C4H7N8NaO3 in #2
functional: hybrid DFT (HSE06)
ion-clamped dielectric constant: 2.61
optical index n: 1.61
n_max − n_min: 0.309
sub-gap reflectivity R: 0.055
electronic polarizability αe: 17.9 Å³ per formula unit